HSE06 (relaxed in HSE06) predicts that the interstitial O<sub>2</sub> molecule in InGaZnO<sub>4</sub> (amorphous, low density, 5.53 g/cm³) (void-adjacent site whose q = 0 configuration is triplet O<sub>2</sub> with neither O metal-bound) (remark: a learned potential made the glass; not checked against measurements, and a related check on crystals missed; one site in one model) has a transition level below conduction band (0/-2) of 0.13 eV, a transition level below conduction band (0/-1) of -0.10 eV and a transition level below conduction band (-1/-2) of 0.37 eV.